First-principles data

At the PBEsol level, TaNb2N3 (space group R32) (-2% biaxial strain in the (0001) plane) shows a unit cell dimension a of 4.975 Å, a lattice parameter c of 8.654 Å, a crystallographic density D_x of 10.98 g cm⁻³, an average nearest-neighbor distance ⟨d_NN⟩ of 2.194 Å, a shortest Nb–X distance (X in the first shell) of 2.197 Å and a maximum distance from Nb to its first-shell neighbors of 2.204 Å.
According to PBE+D3(BJ), monoclinic In3Se2S (space group Cm) (under biaxial strain of +1% in the (100) plane) has a unit cell dimension a of 20.05 Å, a unit-cell parameter b of 4.027 Å, a lattice parameter c of 9.515 Å, a crystallographic density D_x of 5.155 g cm⁻³, an average nearest-neighbor distance ⟨d_NN⟩ of 2.603 Å and a shortest In–X distance (X in the first shell) of 2.542 Å.